{"formula": "Mn2FeCo", "sg": "I4/mmm", "case": "(100) surface plane, 5.2 Å slab", "xc": "HSE", "remark": "doubtful: it includes the strain energy of another functional's geometry", "specific surface energy [J/m^2]": 0.70}
{"formula": "Hf5CrN6", "sg": "P2/m", "case": "Vac_Hf^{0} center (site 1 of 3), 24-atom cell, μi = μi(pure element)", "xc": "HSE", "remark": "doubtful: it includes the strain energy of another functional's geometry", "E_form [eV]": 1.73}
{"formula": "Ni6GaAl5", "sg": "Cmmm", "case": "(010) surface plane, 12.2 Å slab", "xc": "LDA", "workfunction [eV]": 4.83}
{"formula": "MoPt4", "sg": "C2/m", "case": "Ni substituting for Pt, 1 in 24", "xc": "r²SCAN", "energy of substitution [eV]": 0.20}
{"formula": "ordered Hf0.75Zr0.25S1.25Se0.75", "sg": "P3m1", "case": "Vac_S^{0} center (site 5 of 5), 36 atoms/cell", "xc": "mBEEF", "net spin magnetisation per cell [μB]": 1.903, "highest spin moment of any atom [μB]": 0.409}
{"formula": "FeIr2Rh", "sg": "I4/mmm", "case": "(100) surface plane, 5.7 Å slab", "xc": "TM", "net spin moment [Bohr magnetons per atom]": 0.89}
{"formula": "MnPdTe4", "case": "slab model of the (010) surface, ~8 Å thick ({11-20} of the parent hexagonal lattice), outermost Mn replaced by Fe", "xc": "GGA-PBEsol", "net spin moment [Bohr magnetons per atom]": 0.39}
{"formula": "RuCo2Cu", "sg": "P4/mmm", "case": "neutral Ru-on-Cu antisite, 32-atom cell, from the pure elements", "xc": "GGA-PBEsol", "E_form [eV]": -0.34}
{"formula": "RhAu2Zn3", "sg": "P4/mmm", "xc": "PET-OMAD-S (machine-learned potential)", "elastic modulus C44 [GPa]": 60.29, "VRH Poisson's ratio": 0.385, "polycrystalline longitudinal sound velocity [km s⁻¹]": 3.824, "transverse elastic wave velocity in the polycrystal [km s⁻¹]": 1.657, "Debye characteristic temperature from elastic data [K]": 228.4}
{"formula": "ordered In0.25Al0.75P0.75As0.25", "sg": "Cm", "case": "(010) surface plane, 7.9 Å slab", "xc": "r2SCAN+D3(BJ)-ATM", "conduction band minimum below the vacuum level [eV]": 4.09}
{"formula": "NiSb2O6", "sg": "P42/mnm", "case": "(100) surface plane, 4.7 Å slab", "xc": "HISS", "conduction band minimum below the vacuum level [eV]": 5.82}
{"formula": "SrLiCuO2", "sg": "P-4m2", "xc": "evGW0@PBEsol", "calculated bandgap energy [eV]": 3.23}